DFT results

Calculations on LiCuInAlTe3S (P1) with DFT-HSE06 yield a largest normal-mode wavenumber at the simulation cell's Brillouin-zone center of 393.0 cm^-1 and a ΔH_mix relative to LiCuInAlTe4 (I-4) and LiCuInAlS4 (I-4) of 21.00 meV atom⁻¹.